Simulation summary

gaseous NbO(OMe), name: methoxooxoniobium; binary-encounter-Bethe (BEB) theory on Hartree-Fock orbitals with an ωB97M-V threshold (remark: not checked against measurements; Hartree-Fock's electronic state may differ from DFT's); total electron-impact ionization cross section Q_ion(50 eV): 9.52 Å²; total electron-impact ionization cross section Q_ion(70 eV): 10.2 Å²; total electron-impact ionization cross section Q_ion(100 eV): 10.2 Å²; total electron-impact ionization cross section Q_ion(200 eV): 8.40 Å²; total electron-impact ionization cross section Q_ion(500 eV): 5.10 Å²; total electron-impact ionization cross section Q_ion(1000 eV): 3.13 Å²
gaseous InMe(NH2)2, name: diamido(methyl)indium; r²SCAN-D4//ωB97X-D3(BJ) (remark: not checked against measurements; a structure keeps a stray imaginary mode); adiabatic ionization potential: 7.92 eV
amorphous Si3N4 with 4.3 NH2 and 4.3 NH per nm², etch step (*N)3SiF + H2O(g) → (*N)2SiF(OH) + *NH (H2O breaking the Si-N back bond), initial bond lengths at one Si site: Si–F 1.59 Å, Si–N 1.73, 1.76, 1.78 Å, cell area 1.16 nm²; ωB97M-V//r²SCAN+rVV10 (remark: not checked against measurements; its edge-sharing tetrahedra may be unusually reactive; one patch of a glass that a learned potential made; one site of one small amorphous model; the surface is metastable, as it has a lower form); reaction energy with the separated reactants as the zero of energy: -1.61 eV
surface of dried amorphous SiO2, with exposed Si atoms under strain and 1.4 free OH per square nanometre, N atom (in H6NSi2; bonded to 2 Si, and to Si of the surface) of reacted trisilylamine (split into H6NSi2 (on Si) and SiH3 (on O)), adsorption density 0.69 nm⁻²; r²SCAN on r²SCAN+rVV10 geometries (remark: one small patch, and a learned potential made the glass; the surface is metastable, as it has a lower form; other products may be lower); net Bader charge of the nitrogen atom in the ground state: -2.31 e; Bader charge of N with the core hole (hole charge included): -1.72 e; increase in the adsorbate's Bader electron population with the core hole (an overestimate of the charge transfer): 0.18
bond cleavage in Ta(NH3)Cl4* yielding Ta(NH2)Cl4* + H* on ε-TaN(10-11) terminated by N atoms; optB88-vdW//rev-vdW-DF2 (remark: the same calculation in rev-vdW-DF2 missed its lab check); energy barrier for the surface reaction from the adsorbed initial state: 1.14 eV
SiMe3F adsorbed on Si(100)-(2×1), with one Cl on each dimer atom, molecularly adsorbed at 0.85 per nm²; ωB97M-V//r²SCAN+rVV10 (remark: not checked against measurements); binding energy to the surface (negative if bound): -0.31 eV
the aqueous equilibrium [Ru(C2H7O7P2)(H2O)5]²⁺ ⇌ [Ru(C2H6O7P2)(H2O)4]⁺ + H2O + H⁺, ligand, in any protonation state: 1-hydroxyethane-1,1-diphosphonate; LC-ωPBE-D3(BJ)/SMD//B3LYP-D4 with no outer waters and a literature proton hydration energy (remark: the same calculation in ωB97M-V/SMD missed its lab check; the method's mean absolute error on like measurements is 4.1 log units); pK_a at 25 °C: -6.4
AlN(10-10), with one F on each top Al and one H on each top N, surface N atom (bonded to H and 3 Al; 1.6 Å below the surface's top heavy atom; one of 6 alike); HSE06 ΔSCF on r²SCAN+rVV10 geometries (remark: its lab check passed, but had no case like this); N 1s binding energy (referenced to the vacuum level, calibrated to one measured line): 404.71 eV; N 1s relative binding energy (substrate line set to zero): 1.14 eV
gaseous HfF4(C2H4), name: (ethylene)tetrafluorohafnium; PBE0-D3(BJ)//ωB97X-D3(BJ) (remark: not checked against measurements); vertical IP: 11.56 eV; adiabatic ionization potential (cation consists of loosely bound fragments): 10.10 eV; adiabatic electron affinity: 1.25 eV; anion vertical electron detachment energy (VEDE): 2.79 eV
NbP [I41md], free-standing [100] nanowire (d = 0.78 nm), 10-atom Nb5P5 repeat unit; PBEsol on rescaled r²SCAN geometries (remark: this method missed its lab check on elements' work functions); WF: 4.29 eV
a-In–Ga–Zn–O with cation ratio In:Ga:Zn = 1:2:1, O atom (bonded to 1 Ga and 2 Zn; 3.29 Å from the defect) at an O vacancy holding one H (charge +1; as H on metal; the missing O was bonded to 1 In, 2 Ga and 1 Zn; nearest metals Zn at 1.9 Å, In at 2.0 Å, Ga at 2.4 Å, Ga at 2.9 Å and Ga at 3.2 Å); LAK on r²SCAN geometries (remark: such values missed their lab check; a learned potential made the glass; includes a lasting rearrangement of the glass); ¹⁷O NMR quadrupolar coupling parameter C_Q: 4.13 MHz
NH2 adsorbate on the clean (110) surface of molybdenum, molecularly adsorbed at 0.89 per nm²; vdW-DF2 (remark: the same calculation in r2SCAN+rVV10 missed its lab check); binding energy to the surface (negative if bound): -3.34 eV